At the RPBE//r²SCAN+rVV10 level, the reaction Al(HCOO)2* + HCOOH(g) → Al(HCOO)3* + H* (on O) at a top Al atom (originally bonded to 3 O) on clean surface of amorphous Al2O3 (1.11 nm² cell) (remark: not checked against measurements; one patch of a glass that a learned potential made) shows a ΔE_uptake of the ligand of -0.38 eV.
According to r²SCAN+rVV10, the reaction Hf* + Cl* + Htfac(g) → Hf(tfac)* + HCl(g) (tfac = trifluoroacetylacetonate) at a top Hf atom (originally bonded to 4 O and 3 Cl) on Cl-terminated (-111) surface of monoclinic HfO2 with 9.2 Cl atoms per nm² (1.31 nm² cell) (remark: not checked against measurements; includes the strain of a crowded layer; may include a rearrangement of the surface) has a ΔE_uptake of the ligand of -0.95 eV.